- CaCdC2O6 (space group R-3): r2SCAN+D3(BJ) computed bandgap energy 4.32 eV